Calculated properties

* hydrogenated amorphous silicon carbon nitride (SiCN:H) with 39 at.% H (model composition Si36N22C28H54), reaction Si-CH3 + H2O → Si-OH + CH4 of one molecule with one Si-CH3 bond, activated complex formed at one 1.86 Å bond taken as typical, where the attacked silicon bonds to 2 N and 2 C and the departing carbon to 3 H and 1 Si, making angles of 110°, 110° and 113° with the bond: r2SCAN+rVV10 (remark: the glass is a bond-switching model) imaginary wavenumber with the rest of the glass held still 800 cm-1, distance from the attacked Si to the leaving C 2.25 Å, distance from the attacked Si to the molecule's O 1.87 Å, distance from the molecule's O to the transferred H 1.07 Å, distance from the leaving C to the transferred H 1.59 Å
* amorphous Si28B6P4O75 (BPSG, 3 B : 2 P : 14 Si), reaction P=O + H2O → P(OH)-OH of one molecule with one P=O bond, at one 1.46 Å bond picked for a low transition state, with the attacked P bonded to 4 O, and the double bond's O to 1 P, at the transition state: r2SCAN+rVV10 (remark: the glass is a bond-switching model; other bonds change too; a higher saddle may lie on the way) imaginary wavenumber with the rest of the glass held still 619 cm-1, distance from the attacked P to the double bond's O 1.52 Å, distance from the attacked P to the molecule's O 2.61 Å, distance from the molecule's O to the transferred H 1.31 Å, distance from the double bond's O to the transferred H 1.16 Å